formula & system & method & remark & result \\
\hline
amorphous InGaZnO_x (In/Ga/Zn molar ratio 1/3/6) & O atom (bonded to 1 In and 3 Zn; 2.82 Å from the defect) at an O vacancy holding one H (charge -1; as H on metal; the missing O was bonded to 2 Ga and 1 Zn; nearest metals Ga at 1.8 Å, Zn at 2.0 Å, Ga at 2.4 Å, Zn at 2.5 Å and Zn at 3.1 Å) & LAK on r²SCAN geometries & such values missed their lab check; a learned potential made the glass; it may ionize in a larger cell; metals trap two of the electrons, and in HSE06 such forms are almost never as stable as charge +1 & oxygen-17 quadrupolar coupling C_Q 1.95 MHz \\
amorphous InGaZnO_x (In/Ga/Zn molar ratio 1/2/1) & O atom (bonded to 3 Ga; to 2 Ga and 1 Zn without the defect; 2.36 Å from the defect) at interstitial H (charge -1; as a hydroxyl; nearest metals Ga at 2.3 Å, In at 2.4 Å, Ga at 2.6 Å, Zn at 2.6 Å and In at 2.6 Å) & HSE06 on r²SCAN geometries & such values missed their lab check; a learned potential made the glass; metals trap two of the electrons, and in HSE06 such forms are almost never as stable as charge +1; includes a lasting rearrangement of the glass & oxygen-17 quadrupolar coupling C_Q 4.11 MHz \\
a-InGaO (In:Ga = 1:1) & O atom (bonded to 1 In and 2 Ga; 3.02 Å from the defect) at an O vacancy (charge 0; the missing O was bonded to 3 Ga; nearest metals Ga at 1.5 Å, Ga at 1.7 Å, Ga at 2.5 Å, In at 3.0 Å and Ga at 3.3 Å) & r2SCAN & such values missed their lab check; a learned potential made the glass & oxygen-17 quadrupolar coupling C_Q 5.83 MHz; quadrupole asymmetry parameter η 0.23 \\
low-density a-InGaZnO$_{4}$ (ρ = 5.53 g/cm³) & O atom (bonded to 1 In, 1 Ga and 1 Zn at 1.84 to 2.10 Å), undefected host, quenched structure no. 3 & LAK on r²SCAN geometries & such values missed their lab check; a learned potential made the glass & oxygen-17 quadrupolar coupling C_Q 5.05 MHz \\
a-GaZnO (Ga:Zn = 5:1) & O atom (bonded to 3 Ga; 3.29 Å from the defect) at an O vacancy holding one H (charge -1; as H on metal; the missing O was bonded to 2 Ga and 1 Zn; nearest metals Ga at 1.2 Å, Ga at 1.8 Å, Zn at 2.5 Å, Ga at 3.3 Å and Ga at 3.3 Å) & r2SCAN & such values missed their lab check; a learned potential made the glass; metals trap two of the electrons, and in HSE06 such forms are almost never as stable as charge +1 & oxygen-17 quadrupolar coupling C_Q 4.96 MHz; quadrupole asymmetry parameter η 0.48 \\
amorphous InGaZnO_x (In/Ga/Zn molar ratio 1/3/2) & O atom (bonded to 2 In, 1 Ga and 1 Zn at 1.86 to 2.39 Å), undefected host, quenched structure no. 2 & HSE06 on r²SCAN geometries & such values missed their lab check; a learned potential made the glass & oxygen-17 quadrupolar coupling C_Q -2.65 MHz \\
a-InGaO (In:Ga = 3:1) & O atom (bonded to 3 In at 2.07 to 2.11 Å), undefected host, quenched structure no. 4 & LAK on r²SCAN geometries & such values missed their lab check; a learned potential made the glass & oxygen-17 quadrupolar coupling C_Q 4.97 MHz \\
amorphous Ga2O3 & O atom (bonded to 3 Ga at 1.91 to 1.95 Å), defect-free, quenched sample 3 & r²SCAN with semicore states & such values missed their lab check; a learned potential made the glass; the sign means little, as η is near 1 & oxygen-17 quadrupolar coupling C_Q 4.10 MHz \\
amorphous In-Ga-Zn oxide (In:Ga:Zn = 2:1:1) & O atom (bonded to 3 In and 1 Zn at 2.01 to 2.23 Å), defect-free, quenched sample 7 & r²SCAN with semicore states & such values missed their lab check; a learned potential made the glass & oxygen-17 quadrupolar coupling C_Q -1.76 MHz \\
amorphous InGaZnO_x (In/Ga/Zn molar ratio 2/1/2) & O atom (neighbours Ga at 1.85 Å (which has 4 O), Ga at 1.93 Å (5 O), In at 2.23 Å (5 O); 2.57 Å from the defect) at an O vacancy (charge 0; the missing O was bonded to 1 In, 1 Ga and 1 Zn; nearest metals Zn at 1.7 Å, In at 1.8 Å, Ga at 2.4 Å, Zn at 2.9 Å and In at 3.2 Å) & LAK on r²SCAN geometries & such values missed their lab check; a learned potential made the glass & oxygen-17 quadrupolar coupling C_Q 4.62 MHz; quadrupole asymmetry parameter η 0.51 \\
amorphous InGaZnO_x (In/Ga/Zn molar ratio 3/2/1) & O atom (bonded to 1 In and 2 Ga; 2.69 Å from the defect) at an O vacancy (charge 0; the missing O was bonded to 2 In and 1 Ga; nearest metals In at 1.7 Å, In at 1.8 Å, Ga at 2.4 Å, In at 3.0 Å and Ga at 3.4 Å) & r2SCAN & such values missed their lab check; a learned potential made the glass & oxygen-17 quadrupolar coupling C_Q 5.35 MHz; quadrupole asymmetry parameter η 0.67 \\
amorphous In-Ga-Zn oxide (In:Ga:Zn = 1:1:4) & O atom (bonded to 1 In and 2 Ga; 2.81 Å from the defect) at interstitial H (charge -1; as H on metal; nearest metals Zn at 1.6 Å, Zn at 1.7 Å, Zn at 2.9 Å, Ga at 3.2 Å and In at 3.5 Å) & HSE06 on r²SCAN geometries & such values missed their lab check; a learned potential made the glass; usually not the lowest form at this charge; includes a lasting rearrangement of the glass & oxygen-17 quadrupolar coupling C_Q 5.00 MHz \\
In$_{2}$O$_{3}$ (amorphous) & O atom (of a hydroxyl; neighbours In at 2.20 Å (which has 6 O), In at 2.21 Å (5 O), In at 2.36 Å (5 O); H at 0.989 Å; 0.99 Å from the defect) at interstitial H (charge -1; as a hydroxyl; nearest metals In at 2.2 Å, In at 2.4 Å, In at 2.5 Å, In at 3.0 Å and In at 3.4 Å) & HSE06 on r²SCAN geometries & such values missed their lab check; a learned potential made the glass; it may ionize in a larger cell; metals trap two of the electrons, and in HSE06 such forms are almost never as stable as charge +1 & oxygen-17 quadrupolar coupling C_Q -4.48 MHz; quadrupole asymmetry parameter η 0.51 \\
amorphous InGaZnO_x (In/Ga/Zn molar ratio 1/1/2) & O atom (neighbours Zn at 1.96 Å (which has 4 O), Zn at 2.07 Å (4 O), In at 2.08 Å (5 O), In at 2.15 Å (5 O); 2.89 Å from the defect) at interstitial H (charge -1; as H on metal; nearest metals Ga at 1.6 Å, Zn at 2.1 Å, Zn at 3.0 Å, In at 3.2 Å and Zn at 3.3 Å) & LAK on r²SCAN geometries & such values missed their lab check; a learned potential made the glass; usually not the lowest form at this charge; includes a lasting rearrangement of the glass & oxygen-17 quadrupolar coupling C_Q 2.49 MHz; quadrupole asymmetry parameter η 0.26 \\
amorphous InGaZnO_x (In/Ga/Zn molar ratio 4/2/3) & O atom (bonded to 3 In and 1 Ga at 1.92 to 2.24 Å), undefected host, quenched structure no. 3 & HSE06 on r²SCAN geometries & such values missed their lab check; a learned potential made the glass & oxygen-17 quadrupolar coupling C_Q 1.69 MHz \\
amorphous In-Ga-Zn oxide (In:Ga:Zn = 5:1:3) & O atom (bonded to 1 Ga and 2 Zn at 1.83 to 1.93 Å), defect-free, quenched sample 3 & HSE06 on r²SCAN geometries & such values missed their lab check; a learned potential made the glass & oxygen-17 quadrupolar coupling C_Q 4.53 MHz \\